LaRh₆P₄ (space group #187)
functional: r2SCAN
P 3p PDOS per atom integrated over occupied states: 3.4
occupied P 3p band center relative to the Fermi level: -5.40 eV

Y₃Cu₄Zn₄ (space group #71)
functional: r2SCAN
Y 4d PDOS per atom integrated over occupied states: 2.4
occupied Y 4d band center relative to the Fermi level: -2.12 eV
Cu 3d PDOS per atom integrated over occupied states: 9.7
occupied Cu 3d band center relative to the Fermi level: -3.24 eV
Zn 3d PDOS per atom integrated over occupied states: 10
occupied Zn 3d band center relative to the Fermi level: -7.36 eV

Y₂MgPdO₆ (space group #148)
functional: r2SCAN
Y 4d PDOS per atom integrated over occupied states: 1.2
occupied Y 4d band centre relative to the VBM: -2.98 eV
Pd 4d PDOS per atom integrated over occupied states: 7.8
occupied Pd 4d band centre relative to the VBM: -3.78 eV
O 2p PDOS per atom integrated over occupied states: 5.0
occupied O 2p band centre relative to the VBM: -2.56 eV

MgNi₃Zn₄ (space group #123)
functional: r2SCAN
Ni 3d PDOS per atom integrated over occupied states: 9.1
occupied Ni 3d band center relative to the Fermi level: -1.82 eV
Zn 3d PDOS per atom integrated over occupied states: 10
occupied Zn 3d band center relative to the Fermi level: -7.63 eV